First-principles data

We ran HISS on tetragonal CaAuZn2Sn (I4mm) and found that its lowest optical phonon at the zone centre (negative if imaginary) is 58.27 cm⁻¹. When cubic NbNi5 (F-43m) (pressurized to 6 GPa) is calculated with GGA-PBEsol, the lowest optical phonon at the zone centre (negative if imaginary) is 99.73 cm⁻¹. We ran GGA-PBEsol on tetragonal Al2CO (aluminium monoxycarbide) (I-42d) (+2% axial strain in the [100] direction) and found that its lowest optical phonon at the zone centre (negative if imaginary) is 261.1 cm⁻¹, its mean lattice thermal conductivity at 300 K is 39.85 W/(m K), its lattice thermal conductivity across the c axis at 300 K is 37.97 W/(m K) and its mean lattice thermal conductivity at 300 K with a single isotope of each element is 39.91 W/(m K). When Co3PtN (Pm-3m) is calculated with BEEF-vdW, the lowest optical phonon at the zone centre (negative if imaginary) is 109.3 cm⁻¹. We ran DFT-LDA on rhombohedral TaS2 (tantalum disulphide) (R-3m) (-2.4% (0001) biaxial strain) and found that its lowest optical phonon at the zone centre (negative if imaginary) is 236.3 cm⁻¹. We ran GGA-PBEsol on tetragonal MgNi2Al (P4/mmm) (+1.5% axial strain in the [110] direction) and found that its lowest optical phonon at the zone centre (negative if imaginary) is 168.2 cm⁻¹. When rhombohedral MoZn2 (R-3m) is calculated with GGA-PBEsol, the lowest optical phonon at the zone centre (negative if imaginary) is 96.86 cm⁻¹. We ran AM05 on SrCaO2 (R-3m) and found that its lowest optical phonon at the zone centre (negative if imaginary) is 138.4 cm⁻¹. We ran GGA-PBEsol on tetragonal SnGeSi4 (I-4m2) and found that its lowest optical phonon at the zone centre (negative if imaginary) is 75.22 cm⁻¹. When beta-gallium mononitride (+1.2% (110) biaxial strain) is calculated with GGA-PBEsol, the lowest optical phonon at the zone centre (negative if imaginary) is 512.8 cm⁻¹, the mean electronic relative permittivity is 6.071 and the long-wavelength refractive index (mean over directions) is 2.464. As measured, unstrained GaN (zinc blende, F-43m) has an electronic permittivity of 5.35 (single crystal, 300 K). As measured, unstrained GaN (β, cubic, F-43m) has a refractive index of 2.349 (single crystal, at 500 nm, 298 K). When hexagonal Sc2GeTe (P6_3/mmc) is calculated with PET-OMat-S (machine-learned potential), the lowest optical phonon at the zone centre (negative if imaginary) is 74.33 cm⁻¹. We ran HSE06 hybrid DFT on tetragonal MgNb2Ni3 (P4/mmm) (+1.6% (001) biaxial strain) and found that its lowest optical phonon at the zone centre (negative if imaginary) is 92.86 cm⁻¹. When tetragonal Mg2Y3Sc (P4/mmm) (-3% axial strain in the [100] direction) is calculated with GGA-PBEsol, the lowest optical phonon at the zone centre (negative if imaginary) is 66.40 cm⁻¹. When rhombohedral Li3NbS3Te (R3m) is calculated with r2SCAN meta-GGA, the lowest optical phonon at the zone centre (negative if imaginary) is 60.61 cm⁻¹, the mean electronic relative permittivity is 3.366, the long-wavelength refractive index (mean over directions) is 1.835 and the birefringence (extraordinary less ordinary index) is 0.101. We ran GGA-PBEsol on hexagonal Ir2Cu3Al3 (P-62m) and found that its lowest optical phonon at the zone centre (negative if imaginary) is 79.02 cm⁻¹, its resistivity from phonons at 300 K (in the basal plane) is 12.34 μΩ cm, its resistivity from phonons at 300 K (along c) is 14.59 μΩ cm, its electron-phonon coupling constant λ is 0.285 and its electrons' mean free path at 300 K is 11.45 nm. When hexagonal ZnTe (zinc telluride) (P6_3mc) (pressurized to 1 GPa) is calculated with GGA-PBEsol, the lowest optical phonon at the zone centre (negative if imaginary) is 25.67 cm⁻¹. When rhombohedral BiGaF6 (R-3) is calculated with HSE06 hybrid DFT, the lowest optical phonon at the zone centre (negative if imaginary) is 73.76 cm⁻¹. We ran HSE06 hybrid DFT on hexagonal VFeP (P6_3/mmc) and found that its lowest optical phonon at the zone centre (negative if imaginary) is -118.5 cm⁻¹. We ran GGA-PBEsol on MoSi2-type AlAu2 and found that its lowest optical phonon at the zone centre (negative if imaginary) is 91.37 cm⁻¹. We ran HSE06 hybrid DFT on orthorhombic Ga3AlP2Sb2 (Cmm2) (uniaxially strained by +4.5% along [001], zero transverse strain) and found that its lowest optical phonon at the zone centre (negative if imaginary) is 75.67 cm⁻¹. When Y4Au3Li (P4/mmm) (+1.2% biaxial strain in the (001) plane) is calculated with PET-OMat-S (machine-learned potential), the lowest optical phonon at the zone centre (negative if imaginary) is 33.18 cm⁻¹. We ran r2SCAN+D3(BJ)-ATM on ilmenite-type zinc metatitanate (R-3) (+0.75% axial strain in the [0001] direction) and found that its lowest optical phonon at the zone centre (negative if imaginary) is 138.6 cm⁻¹, its mean electronic relative permittivity is 5.307, its long-wavelength refractive index (mean over directions) is 2.304 and its birefringence (extraordinary less ordinary index) is -0.218. When GdGa3O6 (R3) (+1.2% uniaxial strain along [0001]) is calculated with PET-OMat-S (machine-learned potential), the lowest optical phonon at the zone centre (negative if imaginary) is 120.6 cm⁻¹. When Sn3Pb2Si3 (Amm2) (at 1 GPa) is calculated with DFT-LDA, the lowest optical phonon at the zone centre (negative if imaginary) is 25.24 cm⁻¹. When LuAlTa2O8 (P2/m) is calculated with GGA-PBEsol, the lowest optical phonon at the zone centre (negative if imaginary) is 39.87 cm⁻¹, the mean electronic relative permittivity is 4.931 and the long-wavelength refractive index (mean over directions) is 2.220. When LuIn2Al (P4/mmm) is calculated with r2SCAN meta-GGA, the lowest optical phonon at the zone centre (negative if imaginary) is 94.97 cm⁻¹, the resistivity from phonons at 300 K (in the basal plane) is 11.07 μΩ cm, the resistivity from phonons at 300 K (along c) is 12.86 μΩ cm, the electron-phonon coupling constant λ is 0.431 and the electrons' mean free path at 300 K is 10.82 nm. We ran HSE06 hybrid DFT on GeS2 (I-42d) (-1.5% biaxial strain in the (001) plane) and found that its lowest optical phonon at the zone centre (negative if imaginary) is 98.85 cm⁻¹. When Fe7Ni (Im-3m) is calculated with HSE06 hybrid DFT, the lowest optical phonon at the zone centre (negative if imaginary) is 87.81 cm⁻¹. We ran HSE06 hybrid DFT on orthorhombic Ba2CuO3 (Immm) and found that its lowest optical phonon at the zone centre (negative if imaginary) is 88.26 cm⁻¹. We ran EAM (force field) on L12 Ni3Co and found that its lowest optical phonon at the zone centre (negative if imaginary) is 210.9 cm⁻¹. When CsAgH2I4 (I422) (on the lattice of CsKH2I4) is calculated with r2SCAN meta-GGA, the lowest optical phonon at the zone centre (negative if imaginary) is -69.42 cm⁻¹, the mean electronic relative permittivity is 3.951 and the long-wavelength refractive index (mean over directions) is 1.988. When monoclinic ScSbO4 (P2/c) is calculated with GGA-PBEsol, the lowest optical phonon at the zone centre (negative if imaginary) is 156.9 cm⁻¹, the mean electronic relative permittivity is 4.640 and the long-wavelength refractive index (mean over directions) is 2.154.